DFT results

Formula; Space group; Case; Functional; Remark; Result
TiSiO4; F-43m; Al substituting for Si, 1 in 4; WC; doubtful: it includes the strain energy of another functional's geometry; substitution energy 2.43 eV
Nb₂TiMoC₄; I-4m2; neutral titanium on the niobium site (Ti_Nb) (site 2 of 2), 32-site supercell; HSE06; -; electronic DOS in a window of about ±0.4 eV centered on the Fermi energy 0.329 states/eV per atom
Ba2Y2Bi2S; I4/mmm; (100) surface, 10.3 Å film; PBEsol; -; electronic DOS in a window of about ±0.2 eV centered on the Fermi energy 1.085 states/eV per atom
CaMn₂As₂; P-3m1; phosphorus on the arsenic site (P_As), substitution level 1/12; PBEsol; -; "electronic DOS in a window of about ±0.4 eV centered on the Fermi energy 0.507 states/eV per atom; M_tot per cell 0.007 Bohr magnetons; maximum atom-resolved spin moment 3.284 Bohr magnetons"
YbCr₂Si₂; I4/mmm; -; PBEsol; -; "spin polarisation of the electronic states near the Fermi level 7.53 %; maximum atom-resolved spin moment 0.180 Bohr magnetons"
In₆AsSb₅; P-1; silicon on the antimony site (Si_Sb) (site 3 of 3), substitution level 1/10; r2SCAN; -; "a-axis lattice constant 4.208 Å; b-axis length 7.350 Å; cell parameter along the c axis 11.20 Å; average nearest-neighbor distance at the 6-coordinate dopant site 2.840 Å; relative variation of the volume per atom -2.022 %"
TaW₂; C2/m; (001) face, 12.1-Å-thick slab; optPBE-vdW; -; work function 3.99 eV
Fe₇Si; I4/mmm; (100) face, 5.9-Å-thick slab; HISS; doubtful: the cells may be in different spin or electronic states, so their differences needn't come from the stated change; "electronic DOS in a window of about ±0.2 eV centered on the Fermi energy 0.188 states/eV per atom; spin polarisation of the electronic states near the Fermi level 3.81 %; maximum atom-resolved spin moment 3.189 Bohr magnetons"
TaVMo; P4/nmm; -; HSE06; -; computed bandgap energy 0.00 eV
Cu₂HfS₃; P2₁/m; (010) face, 3.6-Å-thick slab; PBEsol; -; valence band maximum below the vacuum level 5.38 eV
In₂Al₂AsSb₃; Pm; tin on the indium site (Sn_In) (next to 4 Sb), substitution level 1/8; r2SCAN; -; "a-axis lattice constant 7.176 Å; b-axis length 4.410 Å; cell parameter along the c axis 7.714 Å; average nearest-neighbor distance at the 4-coordinate dopant site 2.832 Å; relative variation of the volume per atom 0.783 %"
B2 NiAl; Pm-3m; iridium on the nickel site (Ir_Ni), substitution level 1/16; r2SCAN; -; electronic DOS in a window of about ±0.4 eV centered on the Fermi energy 0.429 states/eV per atom